| Compound | Space group | Case | experiment | Theory | Remark | Calculated energy band gap [eV] |
|---|---|---|---|---|---|---|
| Sn$_2$PbCaO$_6$ | Fm$\bar{3}$m, No. 225 | - | - | HSE | - | 3.26 |
| NiW$_3$Ta$_2$ | C2, No. 5 | at 8 GPa | - | WC | - | 0.00 |
| Sn$_3$Ge$_3$Se$_5$Te | P4mm, No. 99 | +1.6% biaxial strain in the (001) plane | - | SOGGA11 | - | 0.00 |
| ordered Zr$_{0.5}$Ti$_{1.5}$Pd$_2$InSb | C2, No. 5 | - | - | HSE | - | 0.70 |
| RuLaBa$_2$O$_6$ | R$\bar{3}$, No. 148 | +3% uniaxial strain along [0001] | - | DFT-LDA | - | 0.00 |
| Au2TeS | No. 36 | - | - | optPBE-vdW | doubtful: it relaxed to a cell whose proportions differ from the given one's by over 8% | 0.00 |
| InCuBr$_4$ | I$\bar{4}$, No. 82 | - | - | GGA-PBEsol | doubtful: two programs disagree under PBEsol | 1.12 |
| Pb2Si2CGe3 | Cmm2 | - | - | HSE | - | 0.00 |
| Mn$_3$NaO$_6$ | C2/m, No. 12 | - | - | PBEsol+U+SOC | - | 0.00 |
| GeS$_2$ | P2$_1$/c, No. 14 | - | GeS2 (amorphous): optical gap = 3.2 eV (298 K, approximate) | GW (G0W0 from r2SCAN) | - | 3.99 |
| InSiTe$_3$ | P$\bar{3}$1m, No. 162 | +1.5% shear strain between [11-20] and [1-100] | - | HSE03 | - | 0.79 |
| Sc$_3$Al$_5$ | Cmmm, No. 65 | on the lattice of Mg5Sc3 | - | GGA-PBEsol | - | 0.00 |
| WSBr$_4$ | P$\bar{1}$, No. 2 | - | - | rev-vdW-DF2 | - | 1.18 |
| ordered Cs$_{0.25}$Rb$_{0.25}$K$_{0.5}$Cl | P2/m, No. 10 | - | - | DD-RSH-CAM | - | 8.58 |
| TaAsTe | P4/nmm, No. 129 | on the lattice of TaAsSe | - | r²SCAN | - | 0.00 |
| AuRb$_2$I$_3$Br$_2$ | P$\bar{1}$, No. 2 | - | - | BEEF-vdW | - | 0.34 |